Within rev-vdW-DF2//r²SCAN+rVV10, ZrCl₄/GaN(0001) with OH and H₂O on the top-layer Ga atoms in a 3:1 ratio (molecularly adsorbed at 0.95 per nm²) (remark: not checked against measurements; partly dissociated, with a bond stretched by over 18%; the slab has an unscreened polarization field; the surface is metastable, as it has a lower form; at best metastable, as a reacted form is lower in r2SCAN+rVV10) is found to have an E_ad (negative values indicate attraction to the surface) of -1.56 eV.

Within r²SCAN+rVV10, ZrO₂ (polar orthorhombic, Pca2_1) co-doped with Y on 6.25% and Ge on 3.12% of cation sites, with charge-compensating vacancies on 1.56% of the O sublattice (zero pressure, one Zr₂₉Y₂GeO₆₃ SQS) (remark: not checked against measurements) is found to have an average high-frequency dielectric constant ε_∞ of 4.94.